Compound & Space group & System & Theory & Remark & Result \\
\hline
Al$_8$SbAs$_7$ & F-43m & Co-on-Al substitution (CoAl), ordered alloy, 16e site, 3 As + 1 Sb neighbours at a mean 2.49 Å & r2SCAN with HSE06 band edges & such peaks were too low in GaN; this method missed its lab check on levels & emission peak if radiative (electron capture at charge 0) 0.74 eV \\
MgAl2O4 spinel & Fd-3m & Pt on Mg's site & r2SCAN with HSE06 band edges & such peaks were too low in GaN & emission peak if radiative (electron capture at charge +1) 3.04 eV \\
Al$_7$BN$_8$ & Cm & Ca-on-Al substitution (CaAl), ordered-alloy cell, site 4b, N coordination number 4, mean interatomic distance to these N atoms 1.90 Å & r2SCAN with HSE06 band edges + a polaron self-interaction correction & a lower state may be missing; such peaks were too low in GaN; this method missed its lab check on levels & emission peak if radiative (electron capture at charge 0) 2.81 eV \\
AlInP$_2$ & P-4m2 & Mn-on-In substitution (MnIn) & r2SCAN with HSE06 band edges & such peaks were too low in GaN; this method missed its lab check on levels & emission peak if radiative (electron capture at charge 0) 1.34 eV \\
Zn$_3$MgSe$_4$ & P-43m & vanadium-on-Mg substitution, alloy with an ordered atomic arrangement & r2SCAN with HSE06 band edges & such peaks were too low in GaN; this method missed its lab check on levels & emission peak if radiative (hole capture at charge 0) 1.25 eV \\
1T-HfS$_2$ & P-3m1 & Fe interstitial ($\mathrm{Fe_{i}}$) & r2SCAN+rVV10 with HSE06 band edges & a lower state may be missing; such peaks were too low in GaN & emission peak if radiative (hole capture at charge +1) 0.85 eV \\
Aurivillius-phase SrBi2Ta2O9 & Cmc21 & interstitial Au & r2SCAN with HSE06 band edges & a lower state may be missing; such peaks were too low in GaN & emission peak if radiative (hole capture at charge +2) 0.78 eV \\
Mg3CdTe4 & P-43m & Co on Cd's site, an ordered alloy & r2SCAN+rVV10 with HSE06 band edges & such peaks were too low in GaN; this method missed its lab check on levels & emission peak if radiative (hole capture at charge -1) 2.00 eV \\